compound & symmetry & case & functional & remark & result \\
\hline
Ag$_{5}$Ba & P6/mmm, No. 191 & constrained to the BaPt$_{5}$ lattice & GGA-PBE & - & near-Fermi-level density of states (DOS, window half-width ≈ 0.2 eV) 0.470 states/eV per atom \\
NbCoSe$_{4}$ & P$\bar{6}$m2, No. 187 & - & vdW-DF-C09 & - & near-Fermi-level density of states (DOS, window half-width ≈ 0.2 eV) 0.781 states/eV per atom \\
ReWTe$_{4}$ & P$\bar{6}$m2, No. 187 & external pressure of 1.5 GPa & r²SCAN & - & near-Fermi-level density of states (DOS, window half-width ≈ 0.2 eV) 0.491 states/eV per atom \\
Al$_{2}$SbBr & P$\bar{6}$m2, No. 187 & constrained to the Ga$_{2}$SbBr lattice & rev-vdW-DF2 & - & near-Fermi-level density of states (DOS, window half-width ≈ 0.2 eV) 0.233 states/eV per atom \\
TiWZn6 & P4/mmm & - & GGA-PBE & - & near-Fermi-level density of states (DOS, window half-width ≈ 0.2 eV) 0.350 states/eV per atom \\
ordered Ta$_{0.5}$Nb$_{0.5}$As$_{0.5}$P$_{0.5}$ & Imm2, No. 44 & -0.8% [010] uniaxial strain & WC & - & near-Fermi-level density of states (DOS, window half-width ≈ 0.2 eV) 0.146 states/eV per atom \\
PdNiGe & P4/nmm & - & GGA-PBE & - & near-Fermi-level density of states (DOS, window half-width ≈ 0.2 eV) 0.178 states/eV per atom \\
titanium aluminide & Cmcm, No. 63 & constrained to the HfAl lattice & LDA & - & near-Fermi-level density of states (DOS, window half-width ≈ 0.2 eV) 0.902 states/eV per atom; mean Fermi velocity ⟨v$_{F}$⟩ 3.053 10⁵ m/s \\
AuCs$_{2}$PCl$_{6}$ & P4/mmm, No. 123 & - & r2SCAN+D3(BJ) & doubtful: the k-mesh, or the interpolation on it, may be too coarse & near-Fermi-level density of states (DOS, window half-width ≈ 0.2 eV) 0.122 states/eV per atom \\
ordered Hf$_{0.2}$Zr$_{0.4}$Ti$_{0.4}$N & R3m, No. 160 & biaxially strained by -0.75% in the (0001) plane & GGA-PBEsol & - & near-Fermi-level density of states (DOS, window half-width ≈ 0.2 eV) 0.359 states/eV per atom; average in-plane normal stress (+ tensile, − compressive) -3.803 GPa \\
CoFe$_{7}$ & Im$\bar{3}$m, No. 229 & +2% (001) biaxial strain, out-of-plane dimension fixed & r²SCAN & - & near-Fermi-level density of states (DOS, window half-width ≈ 0.2 eV) 0.713 states/eV per atom; spin polarization near E$_{F}$ -62.72 %; maximum atom-resolved spin moment 2.774 Bohr magnetons; energy relative to the unstrained structure 11.16 meV atom⁻¹; average in-plane normal stress (+ tensile, − compressive) 7.375 GPa \\
NiFe$_{3}$B$_{2}$ & Fmm2, No. 42 & shear strain of +2.25% between the [001] and [100] directions & LDA & - & near-Fermi-level density of states (DOS, window half-width ≈ 0.2 eV) 0.616 states/eV per atom; spin polarization near E$_{F}$ -15.57 %; maximum atom-resolved spin moment 2.178 Bohr magnetons \\